Task: estimate the DFT-r2SCAN result for Ru4FeIr4 (I4/mmm) (remark: doubtful).
Answer: V/N 13.7 Å3/atom

Q: What does r2SCAN+D3(BJ) give for a nanosheet of TaS$_2$H (R3m, no. 160) (1 layer thick)?
A: The EA is 4.04 eV.

Task: estimate the DFT-r2SCAN result for the point defect Fe$_{\mathrm{Co}}$ in Co$_4$Pt$_5$Ni$_4$ (P$\bar{1}$, no. 2) (1 out of 8).
Answer: mean density of states in a window of roughly ±0.4 eV centred on E$_F$ 0.822 states/eV per atom, spin polarization around the Fermi energy -59.26 %, total spin magnetic moment of the cell 27 μB and largest local magnetic moment (spin contribution) 3.221 μB

Q: What does DFT-r2SCAN give for the neutral point defect Rb$_{\mathrm{i}}$ in Rb$_2$CN$_2$ (C2/m, no. 12) (35-site supercell)?
A: The total spin magnetic moment of the cell is 1 μB and the largest local magnetic moment (spin contribution) is 0.045 μB.

Task: estimate the DFT-r2SCAN result for TiNiCu$_2$ (P4/nmm, no. 129).
Answer: mean density of states in a window of roughly ±0.2 eV centred on E$_F$ 0.440 states/eV per atom

Task: estimate the DFT-r2SCAN result for Ba2SeTe (Pmmn).
Answer: calculated lowest direct band-gap energy E$_{dir}$ 2.070 eV

Q: What does DFT-r2SCAN give for Ta$_4$PdIr$_{11}$ (Amm2, no. 38) (near pair)?
A: The shortest Pd–Pd distance is 2.761 Å.

Q: What does N12 give for the point defect Pd$_{\mathrm{Co}}$ (site 2 of 4) in Zr$_3$Co$_8$In (P3m1, no. 156) (1 out of 24) (remark: doubtful: it includes the strain energy of another functional's geometry)?
A: The substitutional energy is -0.15 eV.

Q: What does DFT-HSE06 give for HfZr$_5$N$_5$ (P$\bar{1}$, no. 2)?
A: The mean density of states in a window of roughly ±0.4 eV centred on E$_F$ is 0.314 states/eV per atom.

Task: estimate the DFT-HSE06 result for a (100)-oriented film of ZrTiAg (roughly 9 Å in thickness, outermost Ag sites occupied by Li).
Answer: net magnetization 0.26 Bohr magnetons per atom

Task: estimate the r2SCAN+SOC result for Ir$_4$CuAl$_5$ (P4/mmm, no. 123) (remark: doubtful: it includes the strain energy of another functional's geometry).
Answer: heat of formation -0.86 eV per atom

Task: estimate the DFT-HSE06 result for a neutral Cd vacancy (next to 4 Se) in Cd4Se3Te (Amm2) (32-atom cell).
Answer: calculated widest band gap in the vicinity of the Fermi level 1.280 eV and calculated energy separation between the highest filled and lowest empty states 0.000 eV

Q: What does BEEF-vdW give for a (101)-oriented Ag$_9$Cu surface (P4/mmm, no. 123) (8.5-Å-thick slab)?
A: The calculated band gap is 0.00 eV.

Q: What does DFT-r2SCAN give for HfSnGe$_2$O$_8$ (Imm2, no. 44)?
A: The V/N is 10.9 Å3/atom.

Q: What does HSEsol give for the point defect H$_{\mathrm{O}}$ (site 3 of 3) in Ta$_2$O$_5$ (Cmmm, no. 65) (x_H = 10%)?
A: The calculated widest band gap in the vicinity of the Fermi level is 3.407 eV, the calculated energy separation between the highest filled and lowest empty states is 0.065 eV, the total spin magnetic moment of the cell is 1 μB and the largest local magnetic moment (spin contribution) is 0.175 μB.
When undoped Ta2O5 (phase not stated) is measured, the band gap is 4.0 eV (approximate).

Task: estimate the PET-OMAD-S+D3(BJ) (machine-learned potential) result for Ti$_2$Ru$_3$BiSb (Cm, no. 8).
Answer: V/N 16.4 Å3/atom

Task: estimate the DFT-HSE06 result for Zr$_3$Al$_2$O (P4$_1$32, no. 213).
Answer: heat of formation -1.29 eV per atom

Task: estimate the DFT-r2SCAN result for the neutral point defect Vac$_{\mathrm{In}}$ in AuCu$_2$In (I$\bar{4}$m2, no. 119) (36-site supercell).
Answer: mean density of states in a window of roughly ±0.4 eV centred on E$_F$ 0.287 states/eV per atom

Q: What does HISS give for Mn3Fe4 (C2/m)?
A: The mean density of states in a window of roughly ±0.2 eV centred on E$_F$ is 0.294 states/eV per atom, the spin polarization around the Fermi energy is -40.74 % and the largest local magnetic moment (spin contribution) is 3.749 μB.

Task: estimate the BEEF-vdW result for Si substituting for Al in Ni2CuAl (R-3m) (25% Si).
Answer: mean density of states in a window of roughly ±0.4 eV centred on E$_F$ 0.988 states/eV per atom

Q: What does DFT-PBEsol give for Ge$_3$SiC (Cm, no. 8)?
A: The mean density of states in a window of roughly ±0.4 eV centred on E$_F$ is 0.078 states/eV per atom.

Q: What does HSE12s give for a (10$\bar{1}$0)-oriented Cd$_3$S$_2$Se surface (P6$_3$mc, no. 186) (3.6-Å-thick slab)?
A: The EA is 3.42 eV.

Q: What does DFT-PBEsol give for KRbLiHgF$_6$ (F$\bar{4}$3m, no. 216)?
A: The bulk elastic modulus is 44 GPa.

Task: estimate the DFT-HSE06 result for NiAsS (P213).
Answer: mean density of states in a window of roughly ±0.4 eV centred on E$_F$ 0.399 states/eV per atom

Q: What does DFT-r2SCAN give for the neutral point defect Sb$_{\mathrm{Br}}$ in Ca$_3$SbBr$_3$ (Pm$\bar{3}$m, no. 221) (28-site supercell) (remark: doubtful)?
A: The largest local magnetic moment (spin contribution) is 0.876 μB.

Task: estimate the DFT-HSE06 result for SrAsH (P2$_1$/m, no. 11).
Answer: heat of formation -0.81 eV per atom

Task: estimate the PBEsol+DMFT result for the neutral point defect Vac$_{\mathrm{Fe}}$ in LuFe$_4$Al$_8$ (I4/mmm, no. 139) (26-site supercell).
Answer: maximum PM-phase persistent d-shell moment 1.187 μB and max. instantaneous d moment 1.982 μB

Task: estimate the DFT-HSE06 result for the neutral point defect Vac$_{\mathrm{Ga}}$ (site 2 of 2) in ordered Ga$_{0.5}$Al$_{0.5}$P (Pmm2, no. 25) (48-site supercell, all Δμ = 0 relative to the elemental phases) (remark: doubtful).
Answer: E$_{form}$ 5.34 eV

Q: What does DFT-PBEsol give for the neutral point defect Vac$_{\mathrm{Rh}}$ (site 1 of 4) in Sc$_2$TaRh$_9$ (P4/mmm, no. 123) (48-site supercell, all Δμ = 0 relative to the elemental phases)?
A: The E$_{form}$ is 2.67 eV.

Q: What does DFT-HSE06 give for a (10$\bar{1}$0)-oriented Fe$_2$CoNi$_3$ surface (P$\bar{3}$m1, no. 164) (6.4-Å-thick slab)?
A: The calculated band gap is 0.00 eV.

Q: What does DFT-HSE06 give for the point defect As$_{\mathrm{S}}$ (site 2 of 3) in Mg$_2$Pb$_4$S$_3$Se$_3$ (P1, no. 1) (1 out of 6) (remark: doubtful: it includes the strain energy of another functional's geometry)?
A: The substitutional energy is 1.75 eV.

Task: estimate the optB88-vdW result for a neutral Ni-on-Pd antisite in MnPdNi4 (F-43m) (24-atom cell).
Answer: mean density of states in a window of roughly ±0.4 eV centred on E$_F$ 1.487 states/eV per atom, spin polarization around the Fermi energy -21.15 %, total spin magnetic moment of the cell 21.07 μB and largest local magnetic moment (spin contribution) 3.596 μB